[HSE06 hybrid DFT] CdAs2 (I4122), Se on As's site (remark: further charges may be stable): trap level Et − Ev (+/0) = 0.93 eV, donor ionization energy (+/0) = 0.00 eV
[r2SCAN with HSE06 band edges] ordered Ga0.5Al0.5N (P3m1, #156), N-on-Ga antisite defect: no-phonon line energy for electron trapping by the defect in charge state +1 = 2.11 eV, Franck–Condon relaxation energy on electron trapping by the +1 charge state = 0.75 eV, average phonon energy ⟨ħω⟩ for electron trapping at a defect of charge +1 = 63 meV, lower-bound estimate of the Huang–Rhys parameter S for electron trapping in charge state +1 = 12.0, classical CC-diagram barrier to nonradiative electron trapping by a defect of charge +1 = 0.61 eV, luminescence peak if a centre of charge +1 captures an electron radiatively = 1.36 eV
[r2SCAN+rVV10] C18H36La2O18S6 (P-1), (01-1) surface, ending in H (out of CH2) over O, H (out of H2S), half a plane of H, HS (out of H2S), CH (out of CH2) and CO: position of filled surface states above the valence band edge = 0.10 eV, average surface stress (fxx + fyy)/2 (positive in tension) = 0.2 N/m
[r2SCAN meta-GGA] Nd4MgIr (F-43m), (110) surface, ending in Mg over Ir, 5 Nd and Nd6Mg2Ir2: average surface stress (fxx + fyy)/2 (positive in tension) = 0.6 N/m